Formula	Case	Method	Remark	E_F relative to the VBM (p_s = 3×10¹³ cm⁻²) [meV]	E_F relative to the VBM (p_s = 1×10¹³ cm⁻²) [meV]	E_F relative to the VBM (p_s = 0.3×10¹³ cm⁻²) [meV]	Height of the Fermi level above the bottom of the conduction band at 0.3×10¹³ electrons per square centimeter [meV]	Height of the Fermi level above the bottom of the conduction band at 1×10¹³ electrons per square centimeter [meV]	Height of the Fermi level above the bottom of the conduction band at 3×10¹³ electrons per square centimeter [meV]
R-type MoSe2/WSe2 heterobilayer (MoSe2 on top) with AbA BcB stacking	stacking read from the bottom up, capitals denote anions, lattice-matched by strain, electrostatically doped in a symmetric double-gate geometry, carrier temperature 300 K, ions clamped	DFT-LDA	not checked against measurements; rough if the carriers fill a light pocket	-52	1	39	-67	-34	2
antiparallel HfSe2 homobilayer with the stacking sequence AbC AcB	sites labeled bottom to top, uppercase for anions, carriers induced equally by top and bottom gates, Fermi-Dirac occupations at 300 K, frozen geometry	rev-vdW-DF2 with spin-orbit coupling	not checked against measurements; rough if the carriers fill a light pocket	-217	-114	-40	-56	-25	9
an antiparallel bilayer of ZrSe2 in AbC AcB stacking	sites lettered from the bottom, anions in capitals, doped by two symmetric gates, carriers at 300 K, atoms held fixed	rev-vdW-DF2	not checked against measurements; rough if the carriers fill a light pocket	-129	-49	9	-53	-22	11